Simulation summary

At the r²SCAN level, Sc6Cu5 [Immm] shows a mean Bader charge on scandium atoms of 1.42 e and a mean Bader charge on copper atoms of -1.70 e. According to r²SCAN, Mg2InGa [P4/mmm] has a mean Bader charge on magnesium atoms of 1.47 e, a mean Bader charge on indium atoms of -1.53 e and a mean Bader charge on gallium atoms of -1.42 e. At the r²SCAN level, BiCdO3 [R3] shows a mean Bader charge on bismuth atoms of 2.24 e, a mean Bader charge on cadmium atoms of 1.33 e and a mean Bader charge on oxygen atoms of -1.19 e. At the r²SCAN level, La2RhGe [Amm2] shows a mean Bader charge on lanthanum atoms of 1.30 e, a mean Bader charge on rhodium atoms of -1.34 e and a mean Bader charge on germanium atoms of -1.27 e. At the r²SCAN level, Ba2Au6AlBi [R-3m] shows a mean Bader charge on barium atoms of 1.41 e, a mean Bader charge on gold atoms of -0.81 e, a mean Bader charge on aluminum atoms of 2.04 e and a mean Bader charge on bismuth atoms of 0.02 e. At the r²SCAN level, CaSc5Zn6 [Immm] shows a mean Bader charge on calcium atoms of 1.27 e, a mean Bader charge on scandium atoms of 1.44 e and a mean Bader charge on zinc atoms of -1.41 e. According to r²SCAN, In5Al [I4/mcm] has a mean Bader charge on indium atoms of -0.04 e and a mean Bader charge on aluminum atoms of 0.19 e. According to r²SCAN+rVV10, C8H10Br2N6Zn [P-1] has a mean Bader charge on zinc atoms of 1.10 e, a mean Bader charge on carbon atoms of 0.69 e, a mean Bader charge on nitrogen atoms of -1.32 e, a mean Bader charge on hydrogen atoms of 0.26 e and a mean Bader charge on bromine atoms of -0.63 e. According to r²SCAN, CaRh6Si3As [P-6m2] has a mean Bader charge on calcium atoms of 1.40 e, a mean Bader charge on rhodium atoms of -0.57 e, a mean Bader charge on silicon atoms of 0.62 e and a mean Bader charge on arsenic atoms of 0.15 e. According to r²SCAN, Ca2Pd3PtSi4 [P-4m2] has a mean Bader charge on calcium atoms of 1.42 e, a mean Bader charge on palladium atoms of -1.07 e, a mean Bader charge on platinum atoms of -1.43 e and a mean Bader charge on silicon atoms of 0.45 e. According to r²SCAN+rVV10, CoOs(NH3)6(SCN)6 [P-1] has a mean Bader charge on cobalt atoms of 1.31 e, a mean Bader charge on osmium atoms of 0.87 e, a mean Bader charge on carbon atoms of 0.60 e, a mean Bader charge on nitrogen atoms of -1.24 e, a mean Bader charge on hydrogen atoms of 0.44 e and a mean Bader charge on sulfur atoms of 0.19 e. According to r²SCAN+rVV10, Ge2SiSe6 [C2/c] has a mean Bader charge on germanium atoms of 1.02 e, a mean Bader charge on silicon atoms of 2.18 e and a mean Bader charge on selenium atoms of -0.70 e. According to r²SCAN+rVV10, BaCaTe2 [Pmmn] has a mean Bader charge on barium atoms of 1.39 e, a mean Bader charge on calcium atoms of 1.50 e and a mean Bader charge on tellurium atoms of -1.44 e. At the r²SCAN+rVV10 level, C16H14BaO8 [C2/c] shows a mean Bader charge on barium atoms of 1.71 e, a mean Bader charge on hydrogen atoms of 0.24 e, a mean Bader charge on carbon atoms of 0.31 e and a mean Bader charge on oxygen atoms of -1.26 e. At the r²SCAN+U level, K2Mn2Si3O9 [Pc] shows a mean Bader charge on potassium atoms of 0.87 e, a mean Bader charge on manganese atoms of 1.55 e, a mean Bader charge on silicon atoms of 3.32 e and a mean Bader charge on oxygen atoms of -1.64 e. According to r²SCAN+rVV10, C3H5NS2 [P-1] has a mean Bader charge on carbon atoms of 0.14 e, a mean Bader charge on hydrogen atoms of 0.15 e, a mean Bader charge on nitrogen atoms of -1.29 e and a mean Bader charge on sulfur atoms of 0.06 e.